According to LDA (VWN), SnGaMn$_6$C$_2$ (P4/mmm) has a density of states N(E) averaged over approximately E$_F$ ± 0.2 eV of 0.798 states/eV per atom, a degree of spin polarisation around E$_F$ of -39.88 % and a largest local spin magnetic moment μ$_{spin}$ of 1.113 μB.